Calculated properties

the gas-phase dissociative electron attachment e⁻ + ZrCp(NMe2)3 → ZrCp(NMe2)2 + NMe2⁻ by ωB97M-V//ωB97X-D3(BJ) (remark: not checked against measurements) => thermodynamic threshold energy at 0 K 3.07 eV
gas-phase dissociative ionization e⁻ + Si(OMe) → Si + OCH3⁺ (rearranged) + 2 e⁻ by PBE0-D3(BJ)//ωB97X-D3(BJ) (remark: not checked against measurements) => thermodynamic threshold energy at 0 K 11.74 eV
dipolar dissociation (DD) channel e⁻ + POBr3 → Br⁻ + [POBr2]⁺ + e⁻ (gas phase) by ωB97M-V//ωB97X-D3(BJ) (remark: not checked against measurements) => thermodynamic threshold energy at 0 K 8.13 eV
gas-phase dissociative ionization e⁻ + tmeda → CH2NMe2⁺ + CH2NMe2 + 2 e⁻, parent molecule: tetramethylethylenediamine by ωB97M-V//ωB97X-D3(BJ) => thermodynamic threshold energy at 0 K 8.48 eV